Simulation summary

Sc4Rh3Pd (R-3m) by r2SCAN -> ΔEf -1.02 eV per atom
RbHg3Cl7 (C2/m) by r2SCAN+rVV10 -> hole effective mass along [010] 0.97 m_e, m*h (13° off [10−1]) 2.3 m_e, m*h (4° off [101]) 4.5 m_e
MoP2 (C2/m) by r2SCAN -> wavelength of the reflectance dip 730 nm, R at the reflectance dip 40 %
Li7PaSe6 (R3) by r2SCAN shifted to the HSE06 gap -> ordinary refractive index at 589 nm 2.37, refractive index for 589 nm light polarised parallel to the c-axis 2.43
Y2VB6 (P6/mmm) by r2SCAN -> average Bader volume per Y atom 12.5 Å³, average Bader volume per V atom 10.6 Å³, average Bader volume per B atom 10.1 Å³
V2FeAl (I4/mmm) by r2SCAN -> ρλ product along the least favorable axis 30.6 ×10⁻¹⁶ Ω m², transport spin polarization Pt 51 %
SrCa2N2 (P-3m1) by r2SCAN -> energy separation between the two highest valence bands 0.25 eV
Ta3SiC2 (P63/mmc) by r2SCAN -> spectral width of the hyperbolic regime 0.00 eV, mean interband ε″ (800–2500 nm) 50
CrTi3Se6 (R-3) by HSE06 -> calculated E_gap 0.17 eV
InPO3 (P-421c) by r2SCAN+rVV10 -> mean atomic volume 15.6 Å3/atom
W4MoO12 (P1) by r2SCAN+U -> ΔEf -2.02 eV per atom
Mg2In8Sn (C2/m) by r2SCAN -> mean atomic volume 26.2 Å3/atom
Ca2FeSbO6 (P21/m) by r2SCAN+U -> ΔE_hull 19 meV per atom, ρ 5.01 g/cm³, formation energy E_f calculated with spin–orbit coupling (SOC) -2.449 eV per atom
Fr2NaDyBr6 (Fm-3m) by r2SCAN+rVV10 -> mean atomic volume 35.6 Å3/atom
Cu2MnCl6 (P21/c) by r2SCAN+U -> mean Bader charge on copper atoms 1.03 e, mean Bader charge on manganese atoms 1.46 e, mean Bader charge on chlorine atoms -0.58 e
TiRhIr2 (P4/mmm) by r2SCAN -> interband part of Im ε(ω) at a photon energy of 0.5 eV 40, interband part of Im ε(ω) at a photon energy of 0.75 eV 27, interband part of Im ε(ω) at a photon energy of 1 eV 45, interband part of Im ε(ω) at a photon energy of 1.25 eV 40, interband part of Im ε(ω) at a photon energy of 1.5 eV 26, interband part of Im ε(ω) at a photon energy of 2 eV 41
YNi2GeSi (I4mm) by r2SCAN -> Ge 4p electron count per atom (filled states) 3.1, barycentre of the filled part of the Ge 4p band referenced to the Fermi energy -3.59 eV, Si 3p electron count per atom (filled states) 3.1, barycentre of the filled part of the Si 3p band referenced to the Fermi energy -3.71 eV
Li2PbNiO4 (Imma) by r2SCAN+U -> magnitude of ms(Ni) with SOC 1.70 Bohr magnetons
Ba8Sb5Br (I-4) by r2SCAN+rVV10 -> ΔEf -1.48 eV per atom
Mg3Pd20Si6 (Fm-3m) by r2SCAN -> minimum Pd–Si interatomic distance 2.39 Å, minimum Mg–Pd interatomic distance 2.72 Å
ordered Hf0.5Ti0.5Si2 (Amm2) by r2SCAN -> intensity reflection coefficient at 450 nm 51 %, intensity reflection coefficient at 550 nm 52 %, intensity reflection coefficient at 633 nm 52 %, intensity reflection coefficient at 650 nm 53 %
Ba6Bi2NS (Fm-3m) by r2SCAN+rVV10 -> volume-normalized absorption cross section of a small nanosphere in water (400–700 nm) 9.7 μm²/μm³, volume-normalized absorption cross section of a small nanosphere in water (700–1350 nm) 6.8 μm²/μm³
UBe13 (uranium beryllide) (Fm-3c) by r2SCAN -> ΔEf -0.12 eV per atom [experiment: formation enthalpy = -39.3 kcal/mol, or -0.122 eV/atom (298 K, solution calorimetry)]
KBePO4 (potassium beryllium phosphate) (Pna21) by r2SCAN shifted to the HSE06 gap -> refractive index extrapolated to infinite wavelength 1.55, clamped-ion dielectric permittivity ε(∞) 2.40, real part of the complex refractive index at 589 nm 1.56, birefringence in the long-wavelength limit 0.009, birefringence Δn at 589 nm 0.010, Abbe value 91
Ba2Ag5Ga4 (C2/m) by r2SCAN -> Ba 5p electron count per atom (filled states) 6.0, barycentre of the filled part of the Ba 5p band referenced to the Fermi energy -14.10 eV, Ag 4d electron count per atom (filled states) 9.8, barycentre of the filled part of the Ag 4d band referenced to the Fermi energy -5.10 eV, Ga 4s electron count per atom (filled states) 1.3, barycentre of the filled part of the Ga 4s band referenced to the Fermi energy -6.65 eV
Tl2TcBrCl6 (P1) by r2SCAN+rVV10 -> m*h (25° off [011]) 3.1 m_e, m*h (9° off [01−1]) 4.6 m_e, valence-band hole effective mass at an angle of 17° to the reciprocal axis a* 8.1 m_e
ordered Zr2Sn0.5Si0.5 (P4/mcc) by r2SCAN -> zirconium 4d density of states at the Fermi energy per eV per zirconium atom 0.55, tin 5s density of states at the Fermi energy per eV per tin atom 0.011, tin 5p density of states at the Fermi energy per eV per tin atom 0.095, silicon 3p density of states at the Fermi energy per eV per silicon atom 0.11
KPbBeBr5 (C2/c) by r2SCAN+rVV10 -> K-site Vzz -1.96 ×10²¹ V/m², potassium electric field gradient (EFG) asymmetry parameter 0.93, abs(CQ) for K 2.85 MHz, K NQR frequency ν_NQR (highest line) 1.62 MHz, Pb-site Vzz -21.8 ×10²¹ V/m², lead electric field gradient (EFG) asymmetry parameter 0.37
Na3Cr3TaSe8 (R-3m) by r2SCAN -> net magnetic moment μ 0.67 μ_B/atom
alpha-yttrium fluorosulfide (P4/nmm) by r2SCAN -> elastic stiffness C11 192 GPa, elastic stiffness C12 76.7 GPa, elastic stiffness C13 78.1 GPa, elastic stiffness C33 176 GPa, elastic stiffness C44 59.4 GPa, elastic stiffness C66 79.6 GPa
BaHfSe3 (P63/mmc) by r2SCAN+rVV10 (remark: elastically unstable) -> elastic stiffness C11 84.3 GPa, elastic stiffness C12 30.0 GPa, elastic stiffness C13 13.4 GPa, elastic stiffness C33 109 GPa, elastic stiffness C44 -13.0 GPa
CaAg6Sn6 (Immm) by r2SCAN -> calcium 3d density of states at the Fermi energy per eV per calcium atom 0.30, silver 4d density of states at the Fermi energy per eV per silver atom 0.056, tin 5s density of states at the Fermi energy per eV per tin atom 0.092, tin 5p density of states at the Fermi energy per eV per tin atom 0.41